Relaxed structures from a DFT study of an extra Ar atom in amorphous TiN

They can include metastable forms, forms that only their symmetry keeps from distorting, and reference structures, such as a clean host or a free molecule. Many lattices were held, and may come from another functional. Learned potentials proposed many of the starting structures, and made any amorphous part.

A cell of the glass with one added Ar atom (1 Ar, 60 N and 60 Ti atoms), relaxed in r2SCAN:
121
Lattice="10.8722 -0.0837 -0.251 -0.084 10.8625 -0.0064 -0.2548 -0.0073 11.0238" pbc="T T T"
N 6.971 6.146 -0.1
N 0.853 8.441 0.146
N 10.855 0.544 0.172
Ti 5.526 4.802 0.318
Ti 7.352 10.606 0.417
Ti 10.191 2.496 0.576
Ti 10.254 9.483 0.551
N 5.657 0.524 0.667
N 3.592 3.856 0.687
Ti 4.184 1.875 0.752
N 9.403 4.461 0.836
N 8.373 1.616 0.921
N 1.524 5.824 0.874
Ti 2.664 9.103 1.107
N 9.35 7.606 1.15
Ti 5.351 7.742 1.231
N 2.736 0.319 1.343
N 5.937 3.038 1.334
Ti 1.83 3.959 1.416
Ti 8.106 6.139 1.625
Ti 7.769 3.395 1.848
Ti 0.319 6.988 1.839
N 4.848 5.914 1.998
Ti 0.931 0.602 2.259
Ti 8.393 8.942 2.295
N 6.941 7.624 2.529
N 1.818 7.975 2.488
N 4.286 9.104 2.473
N 10.156 10.087 2.502
Ti 6.077 1.273 2.624
N 0.471 2.553 2.597
Ti 4.515 3.904 2.615
Ti 2.97 6.308 2.562
Ti 8.955 0.836 2.703
N 7.271 10.492 2.716
Ti 10.077 4.049 2.879
Ti 3.703 0.092 3.133
N 4.084 2.029 3.059
N 2.647 4.436 3.266
N 8.026 5.023 3.298
N 7.649 2.21 3.522
N -0.012 5.851 3.617
Ti 5.909 9.188 3.55
Ti 6.14 6.159 3.657
Ti 2.239 2.558 3.883
N 1.822 10.759 3.969
Ti 2.529 8.692 4.185
N 5.44 4.334 4.375
N 5.487 0.274 4.466
N 3.203 6.81 4.533
Ar 8.916 7.939 4.485
Ti 0.059 10.119 4.6
Ti 7.277 3.727 4.724
N 9.367 0.393 4.881
Ti 9.344 5.413 4.92
Ti 7.375 0.802 5.029
N 0.793 8.316 4.971
Ti 3.597 4.87 5.114
Ti 1.155 6.36 5.064
N 6.056 7.762 5.068
Ti 4.854 2.335 5.219
N 9.648 3.56 5.176
N 1.407 2.051 5.565
Ti 10.437 1.906 5.77
Ti 2.36 0.22 5.95
Ti 4.344 7.602 5.943
N 3.444 9.342 6.037
N 6.904 2.379 6.168
N 1.996 4.893 6.273
N 7.894 5.328 6.284
N 10.603 6.28 6.29
Ti 5.032 10.551 6.488
Ti 7.247 8.271 6.63
N 0.439 10.465 6.6
N 3.947 1.312 6.7
N 4.34 4.047 6.804
N 7.133 10.352 6.788
Ti 9.242 10.387 6.809
Ti 2.516 2.926 6.908
Ti 0.247 8.359 6.851
Ti 8.461 3.619 7.213
N 9.237 8.382 7.167
N 9.379 1.533 7.599
Ti 0.553 4.899 7.565
Ti 9.045 6.343 7.586
Ti 7.395 1.338 7.817
N 4.09 7.282 7.828
Ti 3.288 5.513 7.892
Ti 3.188 8.985 8.182
Ti 5.274 3.661 8.431
N 6.84 7.663 8.363
Ti 1.055 10.64 8.444
N 9.733 4.381 8.473
N 1.265 8.406 8.528
N 4.844 10.261 8.533
Ti 3.658 1.035 8.649
N 1.817 1.892 8.675
N 7.188 3.307 8.83
Ti 6.764 9.689 8.842
Ti -0.039 2.638 8.881
N 1.623 5.478 9.136
Ti 10.312 8.287 9.206
N 4.574 5.157 9.447
Ti 9.47 0.394 9.531
Ti 5.244 7.116 9.512
N 7.347 0.618 9.621
N 9.327 6.58 9.582
N 2.576 10.443 9.747
N 4.607 2.374 9.768
Ti 2.618 3.568 9.829
N 8.782 9.446 9.936
Ti 8.123 4.723 10.039
Ti -0.02 5.072 10.318
Ti 1.857 7.162 10.279
Ti 7.9 7.694 10.425
Ti 6.556 2.199 10.543
Ti 4.455 9.979 10.475
Ti 1.528 1.07 10.686
N 0.73 3.188 10.725
N 3.572 7.997 10.695
N 6.097 8.819 10.711

A cell of the glass with one added Ar atom (1 Ar, 60 N and 60 Ti atoms), relaxed in r2SCAN:
121
Lattice="10.8722 -0.0837 -0.251 -0.084 10.8625 -0.0064 -0.2548 -0.0073 11.0238" pbc="T T T"
N 7.025 6.062 -0.162
N 0.893 8.481 0.156
Ti 5.512 4.753 0.344
Ti 7.344 10.483 0.419
N -0.012 0.615 0.518
N 5.666 0.455 0.653
Ti 10.204 2.496 0.651
N 3.559 3.8 0.728
N 9.394 4.441 0.722
Ti 10.321 9.426 0.674
Ti 4.183 1.812 0.768
N 8.391 1.55 0.889
N 1.49 5.807 0.913
Ti 2.692 9.131 1.083
Ti 5.295 7.695 1.216
N 5.932 3 1.345
N 9.354 7.638 1.251
N 2.699 0.335 1.392
Ti 1.797 3.941 1.472
Ti 8.101 6.122 1.599
Ti 7.826 3.386 1.791
N 4.834 5.873 1.978
Ti 0.274 6.904 1.951
Ti 0.92 0.596 2.354
N 6.88 7.641 2.45
N 4.272 9.082 2.446
N 1.796 7.967 2.467
N 10.148 10.081 2.537
Ti 6.075 1.206 2.594
Ti 4.507 3.869 2.642
Ti 2.95 6.3 2.556
Ti 8.961 0.806 2.711
N 0.436 2.574 2.688
N 7.332 10.386 2.69
Ti 8.534 8.76 2.777
N 4.074 1.997 3.097
Ti 3.671 0.054 3.174
Ti 9.988 3.935 3.334
N 2.632 4.436 3.302
N 8.032 5.1 3.329
N 7.632 2.145 3.459
Ti 5.903 9.154 3.522
Ti 6.165 6.132 3.627
N -0.08 5.843 3.651
Ti 2.218 2.57 3.92
N 1.769 10.644 4.001
Ti 2.459 8.617 4.194
N 5.476 0.226 4.429
N 5.457 4.327 4.382
Ti 7.349 3.61 4.608
Ti 9.26 6.335 4.618
N 3.162 6.76 4.551
N 8.909 8.28 4.595
Ti -0.097 9.93 4.65
N 9.403 0.475 4.898
Ti 7.385 0.734 5.012
N 6.049 7.695 5.021
N 0.799 8.191 4.998
Ti 1.154 6.245 5.125
Ti 4.854 2.302 5.229
N 9.394 3.665 5.244
Ti 3.587 4.827 5.151
N 1.388 2.015 5.585
Ti 10.403 2.013 5.731
Ti 2.304 0.157 5.938
Ti 4.353 7.561 5.922
N 3.441 9.293 6.02
N 6.884 2.345 6.116
Ti 7.529 8.369 6.202
N 1.939 4.835 6.328
N 10.418 6.255 6.293
Ti 5.01 10.511 6.436
N 0.44 10.367 6.62
N 3.917 1.251 6.676
N 7.162 10.325 6.719
N 4.274 3.955 6.834
Ar 6.688 5.316 6.844
Ti 9.309 10.457 6.819
Ti 0.239 8.273 6.869
Ti 2.471 2.884 6.954
Ti 8.545 3.423 7.208
N 9.346 8.487 7.373
N 9.365 1.527 7.627
Ti 0.453 4.929 7.599
Ti 7.337 1.304 7.807
Ti 8.899 6.582 7.774
N 4.163 7.217 7.802
Ti 3.25 5.488 7.921
Ti 3.213 8.905 8.195
N 7.071 7.639 8.289
Ti 5.192 3.571 8.482
N 9.639 4.407 8.514
N 4.862 10.187 8.476
Ti 1.093 10.619 8.463
Ti 3.649 0.977 8.64
N 1.266 8.383 8.554
N 1.802 1.859 8.707
Ti 6.78 9.59 8.704
N 7.127 3.205 8.838
Ti -0.049 2.631 8.917
N 1.58 5.456 9.171
Ti 10.339 8.452 9.241
N 4.542 5.109 9.474
Ti 5.291 7.057 9.499
Ti 9.422 0.428 9.645
N 7.293 0.516 9.59
N 9.523 6.695 9.618
N 4.555 2.298 9.813
N 2.611 10.428 9.786
Ti 2.584 3.536 9.873
Ti 8.039 4.585 10.028
N 8.774 9.471 10.156
Ti 1.837 7.148 10.293
Ti -0.075 5.035 10.385
Ti 7.925 7.648 10.376
Ti 4.509 9.911 10.417
Ti 6.55 2.101 10.554
N 3.577 7.968 10.611
Ti 1.475 1.052 10.722
N 6.125 8.733 10.682
N 0.718 3.153 10.773

A cell of the glass after its guest was taken out (60 N and 60 Ti atoms), relaxed in r2SCAN:
120
Lattice="10.8722 -0.0837 -0.251 -0.084 10.8625 -0.0064 -0.2548 -0.0073 11.0238" pbc="T T T"
N 6.976 6.091 -0.117
N 0.881 8.463 0.15
Ti 5.507 4.74 0.323
Ti 7.347 10.491 0.408
N -0.005 0.61 0.518
N 5.673 0.46 0.64
Ti 10.203 2.501 0.665
N 3.568 3.807 0.714
N 9.374 4.417 0.663
Ti 10.328 9.417 0.672
Ti 4.203 1.825 0.754
N 8.394 1.551 0.886
N 1.479 5.804 0.931
Ti 2.694 9.14 1.065
Ti 5.333 7.658 1.18
N 5.939 2.996 1.345
N 9.359 7.628 1.261
N 2.698 0.36 1.396
Ti 1.813 3.939 1.468
Ti 8.096 6.111 1.608
Ti 7.832 3.376 1.803
N 4.846 5.865 1.98
Ti 0.28 6.907 1.98
Ti 0.92 0.594 2.353
N 4.281 9.087 2.403
N 6.888 7.626 2.455
N 1.803 7.978 2.465
N 10.146 10.07 2.542
Ti 6.081 1.204 2.601
Ti 4.521 3.883 2.649
Ti 2.963 6.312 2.552
Ti 8.946 0.791 2.719
N 0.474 2.584 2.685
N 7.34 10.369 2.673
Ti 8.547 8.732 2.804
N 4.086 2.009 3.119
Ti 3.679 0.061 3.158
Ti 10.018 3.908 3.346
N 2.644 4.444 3.3
N 8.028 5.054 3.295
N 7.63 2.156 3.48
Ti 5.899 9.148 3.484
N -0.118 5.835 3.669
Ti 6.179 6.147 3.682
Ti 2.235 2.574 3.921
N 1.778 10.66 4.007
Ti 2.456 8.624 4.198
N 5.495 0.226 4.429
N 5.46 4.34 4.393
Ti 7.338 3.669 4.642
N 3.155 6.773 4.552
N 8.875 8.178 4.603
Ti 9.19 6.224 4.717
Ti -0.085 9.946 4.659
N 9.395 0.468 4.897
Ti 7.38 0.775 5.031
N 6.006 7.742 5.004
N 0.804 8.205 5.014
Ti 1.13 6.254 5.116
N 9.445 3.636 5.226
Ti 3.595 4.851 5.15
Ti 4.864 2.35 5.26
N 1.387 2.024 5.587
Ti 10.405 1.992 5.764
Ti 4.342 7.566 5.932
Ti 2.303 0.16 5.952
N 3.442 9.304 6.025
N 6.886 2.39 6.152
Ti 7.485 8.311 6.222
N 1.944 4.847 6.324
N 10.429 6.253 6.315
Ti 5.019 10.519 6.438
N 0.437 10.383 6.632
N 3.921 1.263 6.681
N 7.159 10.318 6.715
N 4.313 3.991 6.817
Ti 9.287 10.433 6.822
Ti 2.484 2.897 6.944
Ti 0.202 8.272 6.87
Ti 8.509 3.55 7.181
N 9.309 8.468 7.368
N 9.38 1.537 7.637
Ti 0.466 4.93 7.607
Ti 7.378 1.323 7.809
Ti 8.826 6.52 7.766
N 4.119 7.225 7.804
Ti 3.264 5.483 7.915
N 7.005 7.581 8.218
Ti 3.202 8.916 8.205
Ti 5.256 3.615 8.442
N 9.67 4.394 8.516
N 1.245 8.38 8.55
N 4.867 10.193 8.476
Ti 1.081 10.6 8.477
Ti 3.655 0.984 8.645
N 1.81 1.859 8.702
Ti 6.803 9.581 8.702
N 7.173 3.207 8.838
Ti -0.042 2.621 8.909
N 1.586 5.45 9.179
Ti 10.308 8.403 9.239
Ti 5.335 7.043 9.43
N 4.555 5.113 9.452
Ti 9.438 0.41 9.643
N 7.303 0.517 9.584
N 9.436 6.653 9.628
N 4.59 2.321 9.776
N 2.612 10.425 9.797
Ti 2.587 3.544 9.857
Ti 8.008 4.649 9.975
N 8.773 9.465 10.151
Ti 1.834 7.146 10.283
Ti -0.1 5.031 10.406
Ti 4.52 9.902 10.411
Ti 6.541 2.101 10.537
Ti 7.933 7.659 10.457
N 3.577 7.966 10.597
N 6.133 8.734 10.648
Ti 1.48 1.056 10.722
N 0.714 3.154 10.768
